Ba4HgSi (space group P21/m) by r2SCAN -> E_f -0.41 eV/atom
La4In3 (space group I4/mmm) by r2SCAN -> bulk modulus 43 GPa
Li2Te (space group P63/mmc, no. 194) by r2SCAN with the gap of HSE06, with independent particles -> maximum principal long-wavelength index of refraction 2.31, effective single-oscillator energy 6.1 eV
LiNi2H4 (space group Cmcm, no. 63), spin-orbit: if heavy by linear response in r2SCAN -> electron-phonon coupling parameter λel-ph 0.26
SnGeTe2 (space group R3m, no. 160), temperature: 300 by Boltzmann equation in r2SCAN -> direction-averaged lattice contribution to the thermal conductivity at 300 K from Boltzmann transport theory at the r2SCAN level 1.47 W m⁻¹ K⁻¹, lowest principal lattice thermal conductivity at 300 K from the phonon Boltzmann equation with r2SCAN force constants 0.93 W m⁻¹ K⁻¹, κL anisotropy (max/min) at 300 K from the r²SCAN phonon BTE 1.86, average phonon linewidth-to-frequency ratio at 300 K from the Boltzmann transport equation with r2SCAN 3.19 %, ratio of coherence conductivity κc to total lattice thermal conductivity κL at 300 K (BTE with the r2SCAN functional) 9.32 %
Al4O3(AsO4)2 (space group P-1, no. 2), temperature: 300 by HSE06+D3 -> lattice thermal conductivity along the c axis at 300 K (BTE, HSE06) 2.48 W m⁻¹ K⁻¹
GeClF(101) slab (space group Pnma, no. 62) by r2SCAN -> surface formation energy 0.09 J/m2
Lu2Ge2O7 (space group C2/m, no. 12) by HSE06 -> computed band gap 5.75 eV